Simulation summary

Compound; Space group; Method; Remark; net magnetic moment μ [Bohr magnetons per atom]
orthorhombic Nb3B3C; Cmcm; DFT-r2SCAN; -; 0.0
tetragonal BaSm2MgO5; P4/mbm; DFT-r2SCAN; 4f moments left out; 0.0